Calculated properties

At the hybrid DFT (HSE06) level, a V_Ir× center in Ir2ZnAl (P4/mmm, #123) (32-atom cell) shows a density of states within about 0.4 eV of the Fermi level of 0.247 states/eV per atom.
At the DFT-PBEsol level, Mn substituting for Ag in AgInSe2 (R-3m) (14.3% Mn) (remark: doubtful: the moment doesn't fit the electron count, so bands are partly filled on this k-mesh) shows a density of states within about 0.4 eV of the Fermi level of 0.280 states/eV per atom, a spin polarisation near the Fermi level of 15.73 %, a net spin moment of the cell of 4.704 μB and a largest spin moment on one atom of 4.226 μB.
At the LDA (VWN) level, IrInO4 (P2/c, #13) shows a density of states within about 0.4 eV of the Fermi level of 0.714 states/eV per atom.
At the DFT-PBEsol level, Hf3Cr2FeAu3Si6 (F222, #22) shows a density of states within about 0.4 eV of the Fermi level of 0.670 states/eV per atom, a spin polarisation near the Fermi level of -19.16 %, a largest spin moment on one atom of 1.497 μB and an energy of mixing from HfFeAuSi2 and HfCrAuSi2 in the I-4m2 structure of 1.653 meV/atom.